Relaxed structures from a DFT study of Zn on Ga's site at the threading screw (c-type) dislocation in GaN (P63mc)

They can include metastable forms and reference structures, such as a clean host or a free molecule. Learned potentials proposed many of the starting structures, and made any amorphous part.

The defect in the dipole's cell (Ga335N336Zn, net moment 1 μB), relaxed in r2SCAN:
672
Lattice="17.5781 -19.2567 2.5678 20.6375 19.2567 -2.5087 0 0 10.3674" pbc="T T T"
N 15.38 13.296 -1.383
N 16.968 10.533 -1.336
N 23.313 10.565 -1.306
N 24.894 13.331 -1.294
N 20.139 10.552 -1.243
N 18.544 13.314 -1.184
N 21.719 13.326 -1.16
N 23.288 16.095 -0.99
Ga 13.752 8.694 -0.915
Ga 26.523 8.732 -0.894
N 20.11 16.086 -0.943
Ga 15.348 11.448 -0.795
Ga 15.349 5.946 -0.659
Ga 24.926 5.989 -0.686
Ga 16.944 8.7 -0.683
Ga 23.331 8.729 -0.671
Ga 24.925 11.478 -0.736
Ga 20.138 8.716 -0.599
Ga 18.536 11.459 -0.616
Ga 21.731 11.471 -0.598
Ga 16.932 14.207 -0.565
Ga 18.547 5.961 -0.511
Ga 21.739 5.974 -0.517
Ga 20.124 14.213 -0.457
Ga 23.319 14.223 -0.51
Ga 23.342 3.235 -0.354
N 4.246 3.239 -0.25
Ga 16.96 3.211 -0.329
Ga 20.154 3.222 -0.282
Ga 18.511 16.957 -0.233
Ga 21.699 16.965 -0.223
Ga 12.2 0.461 0.018
Ga 15.39 0.466 -0.01
Ga 18.577 0.469 0.002
Ga 21.754 0.481 0.01
Ga 24.919 0.495 -0.022
N 32.804 3.21 0.005
N 7.494 3.228 0.058
N 9.264 0.387 0.233
Ga 2.629 2.287 0.232
Ga 23.396 -2.266 0.38
Ga 5.826 2.285 0.353
Ga 34.451 2.261 0.39
N 28.262 -3.18 0.494
Ga 13.829 -2.282 0.479
N 9.053 5.947 0.502
N 31.233 5.971 0.472
Ga 26.58 -2.229 0.613
N 29.585 3.221 0.638
Ga 31.244 2.264 0.669
N 10.622 8.7 0.697
N 29.658 8.734 0.73
Ga 24.985 -5.018 0.785
N 8.948 -3.143 0.773
N 10.74 3.211 0.807
Ga 32.87 5.021 0.849
N 7.43 -5.922 0.916
Ga 12.246 -5.02 0.905
Ga 10.635 -2.242 0.935
Ga 9.051 2.384 0.871
Ga 7.394 5.03 0.872
N 28.067 5.97 0.919
N 12.224 5.941 0.972
N 13.795 8.694 1.041
Ga 10.652 -7.766 1.137
Ga 26.57 -7.787 1.083
N 26.487 8.734 1.061
Ga 28.153 -5.005 1.195
N 31.385 -3.177 1.162
Ga 8.987 7.776 1.15
N 15.393 11.438 1.159
N 24.899 11.498 1.22
N 5.811 -3.162 1.313
N 26.514 3.168 1.324
Ga 29.711 5.027 1.307
N 15.376 5.918 1.298
N 24.909 5.954 1.269
N 16.967 8.685 1.272
N 23.316 8.722 1.283
N 18.553 11.465 1.338
Ga 9.063 -4.982 1.359
N 13.804 3.135 1.437
Ga 10.585 5.021 1.39
N 18.557 5.931 1.444
N 21.736 5.946 1.438
N 20.141 8.706 1.355
N 21.725 11.481 1.356
N 16.974 14.226 1.39
N 23.306 14.254 1.445
Ga 7.478 -7.767 1.493
Ga 29.741 -7.796 1.451
N 34.513 -3.17 1.529
Ga 12.165 7.783 1.538
Ga 28.116 7.806 1.537
N 20.135 14.238 1.497
Ga 29.745 -2.22 1.56
N 16.978 3.163 1.628
N 23.343 3.18 1.603
Ga 31.328 -5.045 1.696
N 7.161 -0.37 1.662
N 28.284 0.328 1.716
N 20.162 3.177 1.674
Ga 13.758 10.532 1.65
Ga 26.523 10.568 1.711
N 18.541 16.994 1.721
N 21.708 17.002 1.732
Ga 5.875 -5.029 1.782
N 4.16 -0.389 1.806
Ga 28.14 2.265 1.828
Ga 26.537 5.051 1.801
Ga 15.35 7.779 1.84
Ga 24.934 7.809 1.84
Ga 15.37 13.251 1.849
Ga 7.395 -2.251 1.886
N 1.016 -0.408 1.856
N 32.864 -0.377 1.883
N 36.056 -0.41 1.927
N 15.419 0.393 1.946
N 24.997 0.404 1.944
Ga 13.755 5.025 1.867
Ga 16.952 10.524 1.895
Ga 23.334 10.56 1.923
Ga 24.927 13.32 1.934
N 12.254 0.289 1.974
N 18.596 0.417 1.958
N 21.786 0.422 1.967
Ga 18.548 7.788 1.996
Ga 21.742 7.803 1.997
Ga 20.141 10.546 1.987
Ga 18.541 13.287 2.045
N 29.565 -0.3 2.076
Ga 12.233 2.218 2.053
Ga 16.955 5.039 2.095
Ga 23.345 5.056 2.074
Ga 21.732 13.303 2.069
Ga 4.246 -2.279 2.187
Ga 32.898 -2.298 2.169
N 2.616 2.351 2.189
Ga 20.151 5.049 2.158
Ga 23.319 16.058 2.237
N 15.39 -16.032 2.308
N 18.605 -16.025 2.252
N 17.022 -2.337 2.276
N 20.215 -2.327 2.259
N 23.421 -2.326 2.339
Ga 8.805 0.343 2.308
Ga 15.386 2.286 2.315
Ga 24.951 2.304 2.264
N 34.439 2.34 2.349
N 5.803 2.38 2.302
Ga 20.123 16.042 2.285
N 13.84 -2.361 2.431
Ga 18.571 2.298 2.393
Ga 21.761 2.306 2.389
N 17 -13.291 2.502
N 20.211 -13.286 2.51
N 18.617 -5.071 2.483
N 21.816 -5.065 2.533
N 18.609 -10.55 2.605
N 17.013 -7.813 2.628
N 20.215 -7.808 2.615
N 15.422 -5.08 2.582
N 26.657 -2.35 2.598
Ga 2.596 0.462 2.59
Ga 5.715 0.474 2.583
N 31.229 2.418 2.65
N 13.789 -13.292 2.652
N 23.425 -13.292 2.691
N 15.404 -10.553 2.682
N 21.816 -10.548 2.684
N 25.014 -5.055 2.741
Ga 17.012 -0.453 2.697
Ga 20.192 -0.446 2.698
Ga 23.387 -0.435 2.722
Ga 26.61 -0.432 2.738
Ga 34.472 0.44 2.697
Ga 31.355 0.539 2.708
Ga 37.648 0.452 2.67
Ga 17.01 -16.975 2.804
N 13.815 -7.814 2.792
N 23.416 -7.803 2.756
Ga 13.85 -0.459 2.75
N 8.965 2.27 2.827
N 7.423 5.059 2.826
N 32.848 5.078 2.805
N 25.018 -10.554 2.917
N 12.202 -10.535 2.907
N 12.234 -5.089 2.857
N 10.681 -2.421 2.895
N 26.604 -7.803 3.039
Ga 18.622 -3.201 2.975
Ga 21.81 -3.19 3.012
Ga 4.201 3.212 2.976
Ga 15.415 -14.229 3.125
Ga 18.606 -14.222 3.06
Ga 21.793 -14.222 3.147
N 10.611 -7.769 3.094
Ga 15.448 -3.209 3.064
Ga 10.719 -0.534 3.104
N 9.033 7.765 3.108
Ga 17.016 -11.472 3.236
Ga 20.203 -11.467 3.239
Ga 17.031 -5.961 3.201
Ga 20.213 -5.952 3.18
N 28.204 -5.071 3.154
Ga 25.009 -3.169 3.186
Ga 32.873 3.2 3.229
Ga 15.432 -8.72 3.339
Ga 18.616 -8.713 3.255
Ga 21.799 -8.708 3.322
Ga 23.395 -5.944 3.311
N 9.01 -4.989 3.32
Ga 7.378 3.178 3.271
N 29.634 5.038 3.268
Ga 13.828 -11.47 3.385
Ga 23.385 -11.47 3.402
N 29.788 -7.804 3.408
Ga 13.856 -5.972 3.381
Ga 12.305 -3.239 3.361
N 10.629 4.97 3.352
Ga 24.976 -8.715 3.539
N 7.434 -7.752 3.451
N 29.931 -2.5 3.498
N 12.207 7.75 3.496
N 28.069 7.799 3.494
Ga 12.241 -8.702 3.567
Ga 26.558 -5.957 3.609
N 31.418 -5.093 3.646
N 13.792 10.527 3.606
Ga 10.652 -11.463 3.677
Ga 10.656 -5.931 3.723
N 5.843 -4.979 3.74
Ga 28.188 -3.243 3.716
Ga 8.981 5.923 3.726
Ga 31.29 5.949 3.696
N 26.488 10.567 3.666
N 7.428 -2.171 3.845
N 27.961 2.243 3.791
N 13.799 4.984 3.825
N 26.465 5.042 3.756
N 15.379 7.762 3.795
N 24.898 7.804 3.795
N 16.966 10.535 3.848
N 15.375 13.303 3.801
Ga 9.065 -8.692 3.896
Ga 28.151 -8.718 3.872
Ga 29.625 3.215 3.874
N 18.555 7.779 3.949
N 21.727 7.795 3.95
Ga 10.574 8.696 3.924
N 20.138 10.553 3.941
N 23.313 10.564 3.877
N 24.894 13.331 3.89
Ga 29.749 -5.975 4.041
Ga 9.079 -3.163 3.978
N 12.245 2.176 3.997
Ga 10.568 3.136 3.999
N 16.971 5.011 4.05
N 23.309 5.037 4.028
Ga 29.703 8.723 3.957
N 18.541 13.316 4
N 21.718 13.326 4.024
Ga 7.478 -5.928 4.143
N 32.978 -2.268 4.118
N 4.251 -2.232 4.143
Ga 29.728 -0.719 4.139
N 20.144 5.026 4.111
Ga 28.106 5.975 4.15
N 24.873 2.275 4.216
Ga 12.157 5.929 4.199
N 20.107 16.086 4.241
N 23.287 16.095 4.194
N 15.387 2.246 4.269
N 18.563 2.264 4.347
N 21.731 2.273 4.342
Ga 13.752 8.696 4.269
Ga 26.522 8.731 4.29
Ga 31.386 -3.314 4.418
Ga 15.345 11.452 4.389
Ga 24.925 11.478 4.448
Ga 5.894 -3.175 4.538
N 2.639 0.501 4.543
N 5.846 0.534 4.516
Ga 26.501 3.252 4.546
Ga 15.348 5.947 4.525
Ga 24.924 5.987 4.497
Ga 16.943 8.702 4.501
Ga 23.331 8.728 4.512
N 37.665 0.49 4.625
Ga 20.137 8.717 4.584
Ga 18.535 11.46 4.568
Ga 21.73 11.471 4.586
Ga 16.929 14.21 4.619
N 13.78 -0.508 4.707
N 16.982 -0.491 4.652
N 20.164 -0.484 4.653
N 23.32 -0.482 4.676
N 26.407 -0.486 4.703
N 31.301 0.412 4.672
N 34.486 0.48 4.652
Ga 13.747 3.198 4.659
Ga 18.545 5.962 4.673
Ga 21.737 5.977 4.666
Ga 20.123 14.214 4.727
Ga 23.319 14.223 4.674
N 17.002 -16.918 4.761
Ga 34.518 -3.23 4.755
Ga 23.33 3.24 4.831
N 18.605 -3.227 4.931
Ga 7.505 -0.403 4.9
Ga 28.008 0.505 4.925
N 4.247 3.239 4.933
Ga 16.958 3.211 4.855
Ga 20.149 3.223 4.902
N 18.603 -14.176 5.014
N 15.397 -3.231 5.021
N 21.81 -3.224 4.969
Ga 4.254 -0.449 5.039
Ga 18.507 16.957 4.951
Ga 21.698 16.965 4.961
N 15.403 -14.182 5.081
N 21.801 -14.167 5.1
N 20.216 -5.965 5.135
N 25.021 -3.221 5.148
Ga 1.051 -0.461 5.084
Ga 32.886 -0.504 5.099
N 10.466 -0.405 5.086
N 17.007 -11.443 5.189
N 20.21 -11.439 5.192
N 18.612 -8.704 5.208
N 17.009 -5.967 5.156
Ga 36.079 -0.475 5.155
Ga 12.2 0.461 5.202
Ga 15.389 0.466 5.174
Ga 18.574 0.469 5.185
Ga 21.745 0.481 5.192
Ga 24.886 0.51 5.167
N 7.495 3.228 5.242
N 32.812 3.214 5.189
N 13.805 -11.442 5.34
N 15.407 -8.705 5.293
N 21.818 -8.705 5.277
N 13.799 -5.961 5.337
N 23.424 -5.965 5.268
N 12.169 -3.204 5.325
N 23.412 -11.45 5.357
N 9.264 0.387 5.417
Ga 2.631 2.288 5.416
Ga 15.414 -16.061 5.534
Ga 18.599 -16.051 5.48
N 12.201 -8.699 5.523
N 25.018 -8.72 5.496
Ga 17.012 -2.284 5.505
Ga 20.2 -2.279 5.486
Ga 5.827 2.285 5.537
N 10.609 -11.459 5.634
N 26.622 -5.961 5.569
Ga 23.387 -2.265 5.564
Ga 34.458 2.261 5.572
Ga 17.011 -13.303 5.731
Ga 20.194 -13.297 5.739
N 10.592 -5.932 5.683
Ga 18.615 -5.035 5.712
N 28.247 -3.176 5.676
Ga 13.828 -2.283 5.663
N 9.053 5.947 5.686
N 31.234 5.97 5.653
Ga 18.609 -10.545 5.835
N 28.2 -8.73 5.83
Ga 20.207 -7.788 5.845
Ga 15.429 -5.037 5.812
Ga 21.802 -5.029 5.761
Ga 26.561 -2.238 5.8
Ga 31.259 2.243 5.83
N 29.588 3.214 5.82
Ga 13.832 -13.301 5.879
Ga 23.378 -13.303 5.917
Ga 15.425 -10.546 5.912
Ga 21.795 -10.544 5.913
N 9.021 -8.696 5.853
Ga 17.021 -7.791 5.858
N 10.622 8.701 5.881
N 29.658 8.734 5.913
Ga 13.835 -7.789 6.022
Ga 23.393 -7.787 5.984
N 29.791 -5.957 5.998
Ga 24.982 -5.018 5.969
N 8.948 -3.143 5.957
N 10.74 3.212 5.99
Ga 32.872 5.02 6.032
Ga 24.98 -10.556 6.145
Ga 12.24 -10.542 6.133
N 7.429 -5.922 6.099
Ga 12.245 -5.021 6.089
Ga 10.635 -2.243 6.119
Ga 9.051 2.384 6.055
Ga 7.394 5.03 6.056
N 28.066 5.968 6.104
N 12.224 5.942 6.155
N 13.795 8.695 6.224
N 26.486 8.735 6.245
Ga 10.651 -7.767 6.321
Ga 26.569 -7.786 6.267
Ga 8.987 7.776 6.334
N 15.39 11.442 6.342
Ga 28.148 -5.004 6.376
N 31.36 -3.158 6.355
N 24.899 11.499 6.404
Ga 9.063 -4.982 6.543
N 5.811 -3.162 6.497
N 26.483 3.186 6.497
Ga 29.717 5.029 6.488
N 15.375 5.919 6.482
N 24.903 5.961 6.451
N 16.966 8.687 6.455
N 20.14 8.708 6.538
N 23.314 8.724 6.466
N 18.552 11.467 6.521
N 21.724 11.483 6.539
Ga 29.739 -7.793 6.634
N 13.804 3.135 6.62
Ga 10.585 5.022 6.574
N 18.555 5.932 6.628
N 21.733 5.948 6.621
N 16.97 14.23 6.573
N 23.306 14.255 6.629
Ga 7.478 -7.768 6.677
N 34.506 -3.166 6.714
Ga 29.707 -2.198 6.735
Ga 12.165 7.783 6.721
Ga 28.116 7.806 6.721
N 20.133 14.239 6.681
N 7.161 -0.37 6.846
N 16.977 3.164 6.812
N 23.336 3.183 6.789
Ga 13.757 10.533 6.834
Ga 31.32 -5.036 6.878
N 28.206 0.378 6.904
N 20.158 3.178 6.858
Ga 26.523 10.568 6.894
N 18.536 16.996 6.904
N 21.706 17.003 6.916
Ga 5.875 -5.029 6.965
N 1.015 -0.408 7.04
N 4.16 -0.39 6.99
Ga 28.124 2.325 6.996
Ga 26.528 5.06 6.985
Ga 15.349 7.78 7.024
Ga 24.931 7.813 7.024
Ga 15.366 13.255 7.032
Ga 7.395 -2.252 7.07
N 32.854 -0.371 7.074
N 36.054 -0.41 7.114
N 15.418 0.394 7.13
N 18.594 0.417 7.142
N 24.978 0.412 7.132
Ga 13.755 5.025 7.051
Ga 16.951 10.526 7.078
Ga 23.333 10.562 7.107
Ga 24.927 13.32 7.118
N 12.253 0.289 7.158
N 21.779 0.423 7.15
Ga 12.233 2.218 7.236
Ga 18.547 7.789 7.179
Ga 21.74 7.805 7.18
Ga 20.14 10.547 7.171
Ga 18.539 13.289 7.228
N 29.461 -0.274 7.308
Ga 16.954 5.04 7.279
Ga 20.15 5.05 7.342
Ga 23.342 5.059 7.259
Ga 21.73 13.304 7.253
N 18.608 -16.024 7.435
Ga 4.245 -2.279 7.371
N 20.213 -2.327 7.443
Ga 32.889 -2.292 7.351
N 2.617 2.351 7.372
Ga 23.317 16.059 7.42
N 15.395 -16.03 7.491
N 17.021 -2.337 7.46
N 23.417 -2.324 7.524
Ga 8.805 0.343 7.492
Ga 15.385 2.287 7.499
Ga 24.946 2.313 7.453
N 34.444 2.341 7.532
N 5.804 2.38 7.486
Ga 20.12 16.044 7.468
N 13.84 -2.361 7.615
Ga 18.569 2.299 7.577
Ga 21.758 2.307 7.573
N 17.001 -13.29 7.686
N 20.212 -13.286 7.694
N 18.617 -5.071 7.666
N 21.816 -5.064 7.716
N 13.791 -13.291 7.836
N 18.609 -10.549 7.789
N 17.013 -7.813 7.812
N 20.215 -7.808 7.799
N 15.422 -5.08 7.765
N 26.649 -2.347 7.772
Ga 2.596 0.461 7.774
Ga 5.714 0.474 7.767
N 31.24 2.419 7.823
N 23.426 -13.291 7.875
N 15.404 -10.552 7.866
N 21.817 -10.548 7.867
N 23.416 -7.803 7.939
N 25.013 -5.053 7.925
Ga 13.849 -0.459 7.934
Ga 17.011 -0.453 7.881
Ga 20.189 -0.446 7.883
Ga 23.378 -0.433 7.91
Ga 26.574 -0.429 7.949
Ga 34.467 0.442 7.882
Ga 31.332 0.543 7.885
Ga 37.646 0.452 7.854
Ga 17.013 -16.975 7.988
N 13.815 -7.814 7.976
N 12.234 -5.09 8.041
N 8.965 2.269 8.011
N 7.423 5.059 8.01
N 32.851 5.079 7.989
N 25.018 -10.553 8.101
N 12.202 -10.535 8.09
N 10.68 -2.421 8.079
Ga 18.607 -14.222 8.243
N 26.604 -7.802 8.223
Ga 15.448 -3.209 8.248
Ga 18.621 -3.201 8.159
Ga 21.809 -3.19 8.196
Ga 4.201 3.211 8.159
Ga 15.417 -14.228 8.309
Ga 21.793 -14.221 8.33
N 10.611 -7.769 8.278
N 28.203 -5.067 8.335
Ga 10.718 -0.534 8.288
N 9.034 7.764 8.292
Ga 17.017 -11.472 8.419
Ga 20.203 -11.467 8.423
Ga 18.616 -8.713 8.438
Ga 17.031 -5.961 8.385
Ga 20.212 -5.952 8.364
Ga 25.007 -3.167 8.375
Ga 32.878 3.2 8.409
N 29.649 5.058 8.446
Ga 15.432 -8.719 8.523
Ga 21.799 -8.708 8.506
Ga 23.394 -5.944 8.495
N 9.01 -4.989 8.504
Ga 12.304 -3.239 8.545
Ga 7.378 3.178 8.454
N 10.629 4.969 8.536
Ga 13.829 -11.469 8.569
Ga 23.386 -11.469 8.586
N 7.433 -7.752 8.634
N 29.787 -7.802 8.591
Ga 13.856 -5.972 8.564
Ga 24.976 -8.714 8.723
N 29.917 -2.469 8.689
N 12.207 7.75 8.68
N 28.071 7.804 8.677
Ga 12.241 -8.702 8.75
Ga 26.557 -5.955 8.793
N 31.411 -5.085 8.826
N 13.793 10.525 8.79
Ga 10.653 -11.462 8.859
Ga 10.656 -5.931 8.906
N 5.843 -4.978 8.924
Ga 28.178 -3.242 8.9
N 28 2.323 8.916
N 26.467 5.054 8.94
Ga 8.981 5.923 8.91
Ga 31.299 5.96 8.88
N 26.488 10.568 8.85
N 7.427 -2.171 9.029
N 13.8 4.984 9.009
N 15.38 7.761 8.979
N 24.898 7.807 8.979
Ga 9.064 -8.692 9.08
Ga 28.151 -8.718 9.056
Ga 29.655 3.238 9.051
N 18.557 7.778 9.132
N 21.728 7.794 9.134
Ga 10.575 8.695 9.108
Ga 29.705 8.726 9.14
Ga 29.747 -5.974 9.226
Ga 9.079 -3.163 9.161
N 12.245 2.176 9.181
Ga 10.568 3.136 9.183
N 16.972 5.01 9.233
N 23.313 5.036 9.212
Ga 7.477 -5.928 9.326
N 32.971 -2.262 9.299
N 4.25 -2.232 9.327
Ga 29.69 -0.704 9.349
N 20.146 5.025 9.295
Ga 28.113 5.979 9.33
N 24.898 2.277 9.406
Ga 12.157 5.928 9.383
N 15.389 2.246 9.453
N 18.567 2.264 9.531
N 21.74 2.273 9.527
Ga 31.382 -3.309 9.599
Ga 5.893 -3.174 9.722
N 2.636 0.5 9.727
N 5.845 0.534 9.7
Ga 26.527 3.263 9.729
N 16.984 -0.49 9.836
N 20.17 -0.482 9.837
N 34.461 0.48 9.836
N 37.656 0.49 9.809
Ga 13.748 3.198 9.843
N 17.003 -16.918 9.945
Ga 34.512 -3.226 9.939
N 13.781 -0.508 9.891
N 23.332 -0.479 9.863
N 26.436 -0.521 9.885
N 31.242 0.41 9.854
N 18.607 -3.226 10.114
Ga 7.505 -0.403 10.084
Zn 27.947 0.681 10.098
N 18.604 -14.176 10.198
N 15.398 -3.231 10.204
N 21.815 -3.223 10.153
Ga 4.252 -0.449 10.223
N 15.405 -14.182 10.264
N 21.802 -14.168 10.284
N 17.01 -5.966 10.339
N 20.218 -5.964 10.319
N 25.03 -3.223 10.336
Ga 1.046 -0.46 10.268
Ga 32.858 -0.505 10.283
Ga 36.066 -0.473 10.337
N 10.466 -0.405 10.269
N 17.008 -11.443 10.373
N 20.21 -11.439 10.376
N 18.613 -8.704 10.392
N 23.413 -11.45 10.54
N 13.807 -11.441 10.524
N 15.408 -8.704 10.477
N 21.818 -8.705 10.46
N 13.8 -5.96 10.521
N 23.425 -5.966 10.452
N 12.17 -3.204 10.509
Ga 15.416 -16.06 10.717
Ga 18.6 -16.051 10.663
N 12.202 -8.696 10.707
N 25.019 -8.72 10.68
Ga 17.014 -2.284 10.688
Ga 20.204 -2.279 10.67
N 10.614 -11.452 10.816
N 26.626 -5.962 10.752
Ga 17.012 -13.303 10.915
Ga 20.195 -13.296 10.923
N 10.592 -5.931 10.866
Ga 18.616 -5.034 10.896
Ga 21.804 -5.029 10.945
Ga 18.609 -10.544 11.019
N 9.022 -8.693 11.036
N 28.201 -8.732 11.013
Ga 17.022 -7.79 11.042
Ga 20.208 -7.787 11.029
Ga 15.43 -5.036 10.995
Ga 13.835 -13.3 11.062
Ga 23.378 -13.303 11.101
Ga 15.426 -10.546 11.095
Ga 21.795 -10.544 11.096
Ga 13.836 -7.788 11.206
Ga 23.393 -7.787 11.168
N 29.795 -5.96 11.183
Ga 24.981 -10.556 11.328
Ga 12.243 -10.538 11.317
